Crystal; Case; Functional; Remark; Result
amorphous HfO2 sandwiched between TiN(001) electrodes; model's 39 N atoms bonded to six Ti in the electrode in a stack; PBEsol on r2SCAN geometries; "atoms' shifts narrowly missed their lab check; one small model of the interface; the stack has a lower, rebuilt form"; "mean initial-state N 1s binding energy shift relative to the electrode-interior average 0.08 eV; lowest nitrogen 1s core-level binding-energy shift (initial state) from the average over the interior of the electrode -0.09 eV; N 1s ΔBE (initial state, max) vs. the electrode-interior average 0.19 eV"
h-BN on monolayer MoS2; model's 126 N atoms bonded to three B in the h-BN in a stack; PBEsol on HSE06+D3(BJ) geometries; "atoms' shifts narrowly missed their lab check; one small model of the interface"; "mean initial-state N 1s binding-energy shift (relative to the mean line inside the h-BN) 0.01 eV; lowest initial-state N 1s binding-energy shift (relative to the mean line inside the h-BN) -0.01 eV; highest initial-state N 1s binding-energy shift (relative to the mean line inside the h-BN) 0.04 eV"
sandwich of non-crystalline Al2O3 between TiN(001) slabs (oxygen content raised by 5.2 atoms per nm²); model's 39 N atoms bonded to six Ti in the electrode in a stack; PBEsol on r2SCAN geometries; "atoms' shifts narrowly missed their lab check; one small model of the interface; the stack has a lower, rebuilt form"; "mean initial-state N 1s binding energy shift relative to the electrode-interior average -0.16 eV; lowest nitrogen 1s core-level binding-energy shift (initial state) from the average over the interior of the electrode -0.40 eV; N 1s ΔBE (initial state, max) vs. the electrode-interior average 0.05 eV"
pseudomorphic Al0.25Ga0.75N on GaN(0001); model's 76 N atoms bonded to three Ga and one Al in the Al0.25Ga0.75N in a stack; PBEsol on HSE06 geometries; "atoms' shifts narrowly missed their lab check; one small model of the interface; the alloy is an ordered stand-in; includes this model's interface dipole"; "average initial-state N 1s core-level shift relative to the mean binding energy inside the GaN -0.19 eV; lowest value of the initial-state N 1s core-level shift (CLS) with the mean line inside the GaN set to zero -0.27 eV; maximum initial-state N 1s binding energy shift relative to the average line inside the GaN -0.13 eV"
Al2O3 on Al0.25Ga0.75N(0001); model's 4 N atoms bonded to three Al and one Ga in the Al0.25Ga0.75N in a stack; PBEsol on HSE06 geometries; "atoms' shifts narrowly missed their lab check; one small model of the interface; the glass has partly ordered"; "average initial-state N 1s core-level shift relative to the mean binding energy inside the Al0.25Ga0.75N -0.42 eV; lowest value of the initial-state N 1s core-level shift (CLS) with the mean line inside the Al0.25Ga0.75N set to zero -0.53 eV; maximum initial-state N 1s binding energy shift relative to the average line inside the Al0.25Ga0.75N -0.36 eV"
m-phase HfO2(001) contacted on both sides by TaN(001); model's 7 N atoms bonded to five Ta and one Hf in the electrode in a stack; PBEsol on r2SCAN geometries; "atoms' shifts narrowly missed their lab check; one small model of the interface; the stack has a lower, rebuilt form"; "mean initial-state N 1s binding energy shift relative to the electrode-interior average 0.07 eV; lowest nitrogen 1s core-level binding-energy shift (initial state) from the average over the interior of the electrode -0.30 eV; N 1s ΔBE (initial state, max) vs. the electrode-interior average 0.35 eV"
Si3N4/GaN (polar faces); model's 5 N atoms bonded to three Ga and one H in the GaN in a stack; PBEsol on HSE06 geometries; "atoms' shifts narrowly missed their lab check; one small model of the interface"; "average initial-state N 1s core-level shift relative to the mean binding energy inside the GaN 0.27 eV; lowest value of the initial-state N 1s core-level shift (CLS) with the mean line inside the GaN set to zero 0.19 eV; maximum initial-state N 1s binding energy shift relative to the average line inside the GaN 0.36 eV"